Computed values

We ran HISS on a near-interface H interstitial at Al₂SiO₅ on GaN(0001) (depth 2.8 Å in amorphous Al₂SiO₅ from interface 2 (N-polar (000-1) GaN/a-Al₂SiO₅), q = +1: bonded to 1 O, q = -1: bonded to 1 Al) (remark: one site in one model; its depth differs with its charge; the same calculation in HSE06 missed its lab check) and found that its transition level above valence band of GaN (+1/-1) is 3.22 eV.